1. orthorhombic BaCdOS [Cmcm, No. 63]: DFT-r2SCAN (remark: without LO-TO splitting) top zone-centre optical mode 563 1/cm